Calculated properties

cyclo[CH(CH2CH3)CH2CH2CH2CH2CH2] adsorbed on Mo(110); optB88-vdW//rev-vdW-DF2 (remark: the same calculation in rev-vdW-DF2 missed its lab check on binding energies); harmonic free energy of adsorption at 10 Pa and 200 °C 0.24 eV; harmonic free energy of adsorption at 10 Pa and 300 °C 0.49 eV; harmonic free energy of adsorption at 10 Pa and 400 °C 0.74 eV
SiBr2I2 adsorbed on Si-terminated C54-TiSi2(111); optB88-vdW//rev-vdW-DF2 (remark: the same calculation in rev-vdW-DF2 missed its lab check on binding energies); harmonic free energy of adsorption at 10 Pa and 200 °C 0.61 eV; harmonic free energy of adsorption at 10 Pa and 300 °C 0.88 eV; harmonic free energy of adsorption at 10 Pa and 400 °C 1.14 eV
CH3(ads) on Ru(10-15); RPBE//rev-vdW-DF2 (remark: the same calculation in rev-vdW-DF2 missed its lab check on binding energies); harmonic free energy of adsorption at 10 Pa and 200 °C -0.92 eV; harmonic free energy of adsorption at 10 Pa and 300 °C -0.68 eV; harmonic free energy of adsorption at 10 Pa and 400 °C -0.45 eV